DFT results

1. In₃Ga₃AlBN₈ (Cm): GFN1-xTB (tight binding) (remark: doubtful: the cell and its end members may not have kept one structure) energy of mixing from In3Ga3Al2N8 and In3Ga3B2N8 in the Cm structure 13.56 meV/atom